| crystal | case | method | remark | result |
|---|---|---|---|---|
| the aqueous cleavage of the Si-O bond of SiH2(OSiH3)-OSiH3 (a cluster model of hydrogen silsesquioxane) by H3PO4 | 3 further explicit waters, etchant at 1 mol/L, associative path | ωB97M-V/SMD//B3LYP-D4 | this method missed its lab check | reactant complex (RC) electronic energy relative to infinitely separated reactants -36.6 kJ/mol; ΔE_elec of TS1 (Si-O formation) vs. separated reactants -4.2 kJ/mol; ΔE_elec of the first intermediate (adduct) vs. separated reactants -5.8 kJ/mol; ΔE_elec of the H-transfer transition state TS2 vs. separated reactants 0.6 kJ/mol; ΔE_el(separated reactants → adduct IM2) -7.7 kJ/mol; electronic energy of the silicon–oxygen bond cleavage transition state (TS3) referenced to the infinitely separated reactants -2.2 kJ/mol |
| gas-phase oxidative addition Rh(hfac)(CO)2 + H2 → RhH2(hfac)(CO)2 | hfac: hexafluoroacetylacetonate | PW6B95-D3(BJ)//ωB97X-D3(BJ) | the same calculation in ωB97M-V missed its lab check on activation energies | enthalpy of activation at 298 K (singlet pathway, from separated reactants) 96.3 kJ/mol |